Calculations on the reaction N-H* + SnCl4 → N-SnCl3* + HCl on non-crystalline Si3N4 with 4.3 surface NH2 and 4.3 surface NH per square nanometer (lateral cell area 1.16 nm², under 10 Pa of gas) with transition-state theory on HSE06-D3(BJ)//r²SCAN+rVV10 (remark: r2SCAN+rVV10 missed its lab check on sticking probabilities; its edge-sharing tetrahedra may be unusually reactive; one patch of a glass that a learned potential made; the saddle may be that of another motion; the slab has a lower form) yield a log10 of the net rate per site in s⁻¹ at 150 °C, ignoring competing reactions of 3.4, a log10 of the net rate per site in s⁻¹ at 250 °C, ignoring competing reactions of 4.1, a log10 of the net rate per site in s⁻¹ at 350 °C, ignoring competing reactions of 4.1 and a log10 of the net rate per site in s⁻¹ at 450 °C, ignoring competing reactions of 4.1.
With B3LYP-D4/C-PCM, we obtain for the second transition state in the aqueous cleavage of the Al-O bond of Al(OH)2(H2O)-OSi(OH)3 (a cluster model of a silicate of Al) by HF2⁻ with NH4⁺ (3 further explicit waters, etchant at 1 mol/L, its parts already together, a path on which the metal first binds the new group; at this point: Al-F forms) an Al–O_LG distance (LG: leaving group) of 1.750 Å, a magnitude of the unstable-mode frequency of 146 cm⁻¹, a length of the partially formed Al-F bond of 2.510 Å and a ∠(incoming group···central atom–leaving group) of 86 degrees.
Calculations on a Zn atom (bonded to 5 O at 1.96 to 2.16 Å) in low-density amorphous InGaZnO4 (5.24 g/cm³) (defect-free, melt-quenched sample 2) with HSE06 on r²SCAN geometries (remark: such values missed their lab check; a learned potential made the glass) yield an electric quadrupole interaction constant C_Q(⁶⁷Zn) of 12.5 MHz.
Calculations on one Ti adatom on freestanding monolayer h-BN with a ring vacancy of six atoms (adatom at its adsorption site, supercell with 66 sheet atoms) with HSE06+rVV10 on r²SCAN+rVV10 geometries yield an E_HOMO vs. vacuum level on the side with the atom of -5.51 eV and an E_LUMO − E_vac (atom side) of -3.05 eV.
Calculations on the recoil ejection of H from the surface of slab of Si0.5Ge0.5(100)-(2×1) with one H at each end of every surface dimer (outermost H coordinated to 1 Ge of the surface, kicked straight out along the normal, lateral cell area 1.22 nm², 0 K) with r²SCAN molecular dynamics (remark: not checked against measurements; from the kinematics of one elastic head-on hit from behind, so not a sputtering threshold) yield an E_min for He ions to deliver the threshold recoil of 5.03 eV, an E_min for Ne ions to deliver the threshold recoil of 17.9 eV, an E_min for Ar ions to deliver the threshold recoil of 33.7 eV, an E_min for Kr ions to deliver the threshold recoil of 68.9 eV, an E_min for Xe ions to deliver the threshold recoil of 107 eV and a threshold electron energy for knock-on ejection of 1.49 keV.
With HSE06 on r²SCAN geometries, we obtain for Ge (Fd-3m) with Tl on 3.12% of the Ge sites (1.4×10²¹ cm⁻³) (periodic array of neutral dopants, at the undoped r2SCAN lattice, no spin-orbit coupling, conduction band edge taken at L) (remark: this method missed its lab check; the band edge that is followed isn't the host's outermost in this method) a calculated ΔE_g (undoped host, same hole density, jellium background) of -0.017 eV.
Calculations on aniline adsorbed on α-quartz SiO2(0001) with 9.7 geminal silanols per nm² (intact molecule, surface coverage 0.70 nm^-2) with RPA+rSE@PBEsol//r²SCAN+rVV10 (remark: the same calculation in CCSD(T)-corrected RPA+rSE missed its lab check) yield an adsorbate binding energy E_b (more negative = stronger binding) of -0.60 eV.
With r²SCAN on r²SCAN+rVV10 geometries, we obtain for a C atom (bonded to 3 H and Si; one of 3 alike) of intact adsorbed SiMe3(OEt) on bare TiN(100) (coverage 0.86 per nm²) (remark: the hole is probably overscreened in this small cell) a Bader charge on core-ionised C, counting the hole's positive charge of -1.50 e and an adsorbate Bader electron gain in the core-hole state (overstates charge transfer) of 0.52.